{"compound": "a free-standing (100) film of 6 cation layers cut from polar orthorhombic (Pca21) ZrO2", "system": "polar axis c, 1×2 cell, bare, doped with 1 Nb for Zr and 1 N for O per 51 Å² cell, dopants in the second cation layer", "method": "r2SCAN+rVV10", "remark": "not checked against measurements", "smallest Nb-to-N distance r_min [Å]": 1.88, "average change in bond vectors far from the dopants [Å]": 0.02}